DFT-PBEsol predicts that ZnCdRh4O8 in F-43m has a mean electron mass of 0.91 electron masses. DFT-PBE predicts that a magnesium dopant on a lithium site (Mg_Li) in LiPd7 in No. 225 (1 in every 4 substituted) (remark: doubtful) has a density of states within about 0.4 eV of the Fermi level of 1.132 states/eV per atom. DFT-PBE gives the (100) facet of ordered TiGe0.5Si1.5 in No. 5 (thickness t = 8.5 Å) a density of states within about 0.2 eV of the Fermi level of 0.486 states/eV per atom. DFT-r2SCAN predicts that the (001) surface of Cr3Se4 in C2/m (11.2 Å film) has a density of states within about 0.2 eV of the Fermi level of 0.253 states/eV per atom, a spin polarisation near the Fermi level of 99.51 % and a largest spin moment on one atom of 3.655 μB. DFT-HSE06 predicts that the (010) facet of In3P2Sb in No. 44 (thickness t = 13.1 Å) has a calculated band gap of 1.01 eV. DFT (LDA) gives an isolated sheet of germanium disulfide in No. 137 (thickness 1 layer) a calculated band gap of 1.25 eV. In the lab, bulk GeS2 (phase not stated) shows a band gap of 3.4 eV. DFT-PBE gives a silicon dopant on a gallium site (Si_Ga) in ordered In0.5Ga0.5P in No. 31 (-2.25% biaxial strain in the (001) plane, 1/8 doping) a lattice constant a of 3.953 Å, a lattice constant b of 7.944 Å, a lattice constant c of 5.847 Å, a mean distance from the doped site to its 4 nearest neighbours of 2.302 Å and a change in volume per atom of -0.013 %. PBEsol+D3(BJ) gives neutral phosphorus on the gallium site (P_Ga) (site 2 of 3) in AlGa3B2P6 in No. 6 (24 atoms per supercell) a calculated gap between filled and empty levels of 0.000 eV. DFT-r2SCAN gives NiRuSi4 in No. 123 a density of states within about 0.4 eV of the Fermi level of 0.304 states/eV per atom. PET-OMAD-S (machine-learned potential) predicts that the (110) facet of L10 AuCu in No. 123 (thickness t = 4.0 Å) has a surface energy of 1.42 J/m². DFT-PBE gives the (110) facet of WGeSi in No. 107 (thickness t = 7.0 Å) a mean distance to the nearest neighbour of 2.555 Å, a distance between the film's outermost nuclei of 5.127 Å and a shortest distance between two atoms of 2.500 Å. DFT-r2SCAN predicts that the (010) facet of Mn2Fe2Co in No. 8 (thickness t = 3.6 Å) (remark: doubtful) has a work function of 3.88 eV. r2SCAN+SOC predicts that a niobium dopant on a titanium site (Nb_Ti) in ZrGa2-type TiAl2 (1 in every 12 substituted) (remark: doubtful: it includes the strain energy of another functional's geometry) has a substitution energy of 0.12 eV. DFT-PBE gives the (001) facet of MoAl12 in No. 204 (thickness t = 11.4 Å) a mean distance to the nearest neighbour of 2.705 Å, a distance between the film's outermost nuclei of 10.09 Å and a shortest distance between two atoms of 2.634 Å. DFT-PBEsol gives the (110) facet of B2 MnPd (thickness t = 13.0 Å) (remark: not the ground state) a mean distance to the nearest neighbour of 2.628 Å, a distance between the film's outermost nuclei of 10.94 Å and a shortest distance between two atoms of 2.571 Å. HSE06@PBE predicts that the (100) facet of ordered InSe0.5S0.5 in No. 31 (thickness t = 8.1 Å) has a calculated band gap of 1.54 eV.